Simulation summary

Within PBEsol ΔSCF on r²SCAN+rVV10 geometries, an N atom (in C8H25N4Sn; bonded to 2 C and Sn) of reacted Sn(NMe2)4 (turned into C8H25N4Sn (with H from the slab, on Hf and O)) on surface-hydroxylated m-HfO2(001) (7.6 OH_br/nm²) (adsorption density 0.95 nm⁻²) (remark: its lab check passed, but had no case like this; other products may be lower) is found to have a N 1s BE (vs. E_vac of the adsorbate-free surface, one-point calibration to experiment) of 403.13 eV.